DFT results

At the DFT-r2SCAN level, nitrogen substituting for oxygen in amorphous indium gallium oxide with In:Ga = 1:2 (charge +1, as N bonded to an O, with O bonded to Ga at 1.93 Å, In at 2.20 Å, In at 2.40 Å, and N bonded to Ga at 1.84 Å, Ga at 1.90 Å, In at 2.42 Å) (remark: a learned potential made the glass) shows a d(O–N) of 1.482 Å, a highest harmonic frequency from a partial Hessian of the defect atoms only of 919 cm^-1, a Bader effective charge of that O of -0.92 e and a Bader effective charge of that N of -0.92 e.
At the DFT-r2SCAN level, the O-site N dopant in amorphous InGaZnO (In/Ga/Zn = 10/1/1) (charge +1, as N bonded to an O, with O bonded to In at 2.20 Å, and N bonded to Ga at 1.93 Å, In at 2.14 Å, In at 2.37 Å) (remark: a learned potential made the glass) shows a d(O–N) of 1.504 Å, a highest harmonic frequency from a partial Hessian of the defect atoms only of 746 cm^-1, a Bader effective charge of that O of -0.83 e and a Bader effective charge of that N of -0.89 e.